compound	symmetry	functional	result
NbNiSi	P4/nmm	HISS+SOC	average DOS within approximately ±0.2 eV of the Fermi level 0.569 states/eV per atom
ZrW<sub>2</sub>SSe<sub>5</sub>	Cm	GFN1-xTB (tight binding)	lowest zone-centre optic mode frequency (negative when imaginary) 73.64 cm-1